When AlIn2Sb3 [P42/mnm] is calculated with r²SCAN+rVV10, the formation energy per atom is -0.13 eV per atom.

When Zr9Be8PbSi8Bi [P3m1] is calculated with DFT-PBEsol, the formation energy per atom is -0.72 eV per atom.

When LiMg4AlV4O10 [P21/m] is calculated with r²SCAN+U, the formation energy per atom is -2.66 eV per atom.

When SnHfO3 [R-3] is calculated with DFT-r2SCAN, the formation energy per atom is -2.72 eV per atom.

When RhPd7S8 [P-4] is calculated with DFT-r2SCAN, the formation energy per atom is -0.44 eV per atom.

When Al8MgLa3 [P-4m2] is calculated with DFT-r2SCAN, the formation energy per atom is -0.40 eV per atom.

When Zn2SbN3 [Imm2] is calculated with r²SCAN+rVV10, the formation energy per atom is -0.01 eV per atom.

We ran r²SCAN+rVV10 on Cd7Ca8As6Se6 [Pm] and found that its formation energy per atom is -1.31 eV per atom.